Calculated properties

crystal; system; functional; remark; ΔEr (each adsorbed species calculated separately) [eV]
the reaction cyclo[C(CH2CH3)CH2CH2CH2CH2CH2]* → cyclo[C(CH2CH3)CH2CH2CH2CH2CH]* + H* on Ru(0001); -; rev-vdW-DF2; not checked against measurements; -0.62
surface reaction BH3(ads) + Cl(ads) → BH2(ads) + HCl(ads) on Mo(110) bearing 5.3 preadsorbed Cl per nm²; lateral cell area: 1.12 nm²; optB88-vdW//rev-vdW-DF2; "not checked against measurements; the layer rearranges into a higher form than its reference, and a lower one may exist; an adsorbed state may be short-lived"; 1.60